CuAg₈ in C2/m
functional: r2SCAN
reflectivity at 450 nm: 76 %
reflectivity at 550 nm: 91 %
reflectivity at 633 nm: 96 %
reflectivity at 650 nm: 97 %

CaRhZn2Ga in Imm2
functional: r2SCAN
reflectivity at 450 nm: 51 %
reflectivity at 550 nm: 54 %
reflectivity at 633 nm: 62 %
reflectivity at 650 nm: 64 %